First-principles data

MPB, on r²SCAN+rVV10 with the gap of HSE06 run on Zn2SiTe4 in I-42m finished: shortest wavelength at which a waveguide's dispersion is anomalous = 766 nm
MPB, on r²SCAN with the gap of G0W0 from r²SCAN run on orthorhombic SrHfO3 in Pnma, gap: G0W0 finished: shortest wavelength at which a waveguide's dispersion is anomalous = 533 nm
MPB, on r²SCAN with the gap of HSE06 run on rhombohedral Ra3Sc4O9 in R-3m finished: shortest wavelength at which a waveguide's dispersion is anomalous = 591 nm
MPB, on r²SCAN with the gap of G0W0 from r²SCAN run on trirutile MgSb2O6, gap: G0W0 finished: shortest wavelength at which a waveguide's dispersion is anomalous = 561 nm
MPB, on r²SCAN with the gap of HSE06 run on orthorhombic Ag2SiO3 in P2_12_12_1 finished: shortest wavelength at which a waveguide's dispersion is anomalous = 894 nm
MPB, on r²SCAN with the gap of HSE06 run on 3R-GaSe (remark: the shortest wavelength that was tried) finished: shortest wavelength at which a waveguide's dispersion is anomalous = 794 nm
MPB, on r²SCAN run on trigonal KAlTiO4 in P31c, gap: own finished: shortest wavelength at which a waveguide's dispersion is anomalous = 822 nm
MPB, on r²SCAN+rVV10 with the gap of HSE06 run on orthorhombic HgZn3Te4 in Pmn2_1 finished: shortest wavelength at which a waveguide's dispersion is anomalous = 915 nm